Simulation summary

## HCOOH* dissociation to HCOO* + H* on Cl/Mo(110) with 5.3 Cl atoms/nm², A = 1.12 nm²
rev-vdW-DF2 results
remark: this method missed its lab check on clean surfaces' barriers; the barrier may be too high, as the path starts above the reactants' lowest state; the layer rearranges into a higher form than its reference, and a lower one may exist; any barrier to entering the layer is left out
Ea,app (from the gas-phase reactant): -0.45 eV

## *CH3CH2I → *CH2CH2I + *H on CH3*-precovered Ru(0001), 5.9 CH3* nm⁻², A = 1.02 nm²
rev-vdW-DF2 results
remark: this method missed its lab check on clean surfaces' barriers; any barrier to entering the layer is left out; the saddle is mainly another motion than the bond's breaking; further bonds break past the saddle; the top lies below the separated reactants or products
Ea,app (from the gas-phase reactant): -0.83 eV

## surface reaction SiH3F_ads → SiH3_ads + F_ads on single-crystal Rh(111)
rev-vdW-DF2 results
remark: this method missed its lab check; it probably has a faster way to split; only an estimate, as no saddle converged; a reactant or product has no intact minimum
Ea,app (from the gas-phase reactant): -0.17 eV